- PdPt19Al12 (Cm): DFT (PBEsol) average DOS within approximately ±0.4 eV of the Fermi level 0.292 states/eV per atom
- FePt3 (P4/mmm, #123), W_Fe center, 1 of 8 replaced: OFR2 average DOS within approximately ±0.4 eV of the Fermi level 0.848 states/eV per atom, electron spin polarization in an energy window around E_F -4.68 %, net μ_spin per cell 4.798 Bohr magnetons, largest atomic spin magnetic moment 3.379 Bohr magnetons
- HfCuZn (P31m, #157), In_Zn center, 1 of 9 replaced: DFT (PBEsol) average DOS within approximately ±0.4 eV of the Fermi level 0.575 states/eV per atom
- AgInSn2 (P4/mmm), Pb substituting for Ag, 1 in 9: r2SCAN+SOC average DOS within approximately ±0.4 eV of the Fermi level 0.397 states/eV per atom
- Pt2Ni2GeSi (P4mm, #99): DFT (PBEsol) average DOS within approximately ±0.4 eV of the Fermi level 0.207 states/eV per atom
- ScPdNi4 (F-43m), Zr substituting for Sc, 1 in 4: DFT (PBEsol) average DOS within approximately ±0.4 eV of the Fermi level 1.236 states/eV per atom
- Ge3SiC (Cm), Al substituting for Si (next to 1 C), 25% Al: r2SCAN-L average DOS within approximately ±0.4 eV of the Fermi level 0.094 states/eV per atom
- Ca2RhPd3Ge4 (P-4m2, #115), neutral V_Ca center, supercell of 40 atoms: DFT (r2SCAN) average DOS within approximately ±0.4 eV of the Fermi level 0.426 states/eV per atom
- 1T-VSe2, Bi_Se center, 1 of 18 replaced: HSE06+D3(BJ) (remark: doubtful: the cells may differ in a second way, such as a distortion that only some of them made, so their differences needn't come from the stated change) average DOS within approximately ±0.4 eV of the Fermi level 0.134 states/eV per atom, electron spin polarization in an energy window around E_F 14.07 %, net μ_spin per cell 11.76 Bohr magnetons, largest atomic spin magnetic moment 1.602 Bohr magnetons
- La2Pd4Ge3Si (P-4m2, #115), neutral V_Ge center (5-fold site), supercell of 30 atoms: DFT (PBEsol) average DOS within approximately ±0.4 eV of the Fermi level 0.568 states/eV per atom
- Sc8C3NS3 (R-3m, #166), Y_Sc center (6-fold site), 1 of 16 replaced: r2SCAN+SOC average DOS within approximately ±0.4 eV of the Fermi level 0.304 states/eV per atom
- HfPt3Se5Te3 (P3m1, #156), As_Se center (site 4 of 5), 1 of 15 replaced: DFT (r2SCAN) average DOS within approximately ±0.4 eV of the Fermi level 0.250 states/eV per atom